Simulation summary

crystal; system; theory; remark; ¹⁷O quadrupole coupling constant (C_Q) [MHz]; electric field gradient asymmetry parameter
amorphous In-Zn oxide (In:Zn = 1:3); "O atom (bonded to 1 In and 3 Zn; 2.83 Å from the defect) at interstitial H (charge -1; as H on metal; nearest metals Zn at 1.7 Å, Zn at 1.8 Å, Zn at 2.4 Å, Zn at 3.0 Å and Zn at 3.3 Å)"; r2SCAN meta-GGA; "such values missed their lab check; a learned potential made the glass; it may ionize in a larger cell; usually not the lowest form at this charge"; -1.67; 0.67